Simulation summary

## Ir(111)/Pca2_1-Hf0.5Zr0.5O2(111)/Ir(111) junction in short circuit, 6 cation planes thick, ordered alloy, fcc Ir strained to fit the film, abrupt single-domain model, polarization counted from cubic fluorite, with 1/2 O added for each outermost cation at its top interface, polarized away from the top interface, at the interface that the polarization points toward
r²SCAN+rVV10 results
remark: not checked against measurements
areal density of contacts between hafnium in the film and iridium in the electrode: 13.3 per nm²
minimum distance between Hf in the film and Ir in the electrode: 2.95 Å
mean contact distance d(Hf_film–Ir_electrode): 3.30 Å